DFT results

[LDA] In2PbBr6 (R3), Zn substituting for In (site 1 of 2), 1 in 8: net μ_spin per cell = 1 μ_B, maximum atom-resolved spin moment = 0.127 μ_B
[r2SCAN] chalcopyrite copper aluminum disulfide (I-42d), Cu-site vanadium, 1-in-10 replacement: net μ_spin per cell = 4 μ_B, maximum atom-resolved spin moment = 2.779 μ_B
[r2SCAN] TaVFe4 (F-43m), Fe-site Ni (Ni_Fe), 1-in-16 replacement (remark: doubtful): net μ_spin per cell = 37.91 μ_B
[BEEF-vdW] Cu2FeSnS4 (I-42m), Mn substituting for Cu, 1 in 8 (remark: not the ground state): net μ_spin per cell = 20 μ_B, maximum atom-resolved spin moment = 4.228 μ_B
[LDA] Ga2Al2PAs3 (Cm), O substituting for As (site 4 of 4), 1 in 12 (remark: doubtful): net μ_spin per cell = 0.100 μ_B, maximum atom-resolved spin moment = 0.052 μ_B
[r²SCAN+rVV10] fergusonite yttrium niobate (C2/c), Nb-site Mn (Mn_Nb), 1-in-4 replacement: net μ_spin per cell = 2 μ_B, maximum atom-resolved spin moment = 1.607 μ_B
[r2SCAN] Na2ThF6 (P-31m), neutral Na-site vacancy (V_Na), 27-site supercell: net μ_spin per cell = 1 μ_B, maximum atom-resolved spin moment = 0.074 μ_B
[optB88-vdW] Cu2ZnGeTe4 (I-4), Zn-site Mn (Mn_Zn), 1-in-4 replacement (remark: doubtful: the moment doesn't fit the electron count, so bands are partly filled on this k-mesh): net μ_spin per cell = 4.863 μ_B, maximum atom-resolved spin moment = 4.409 μ_B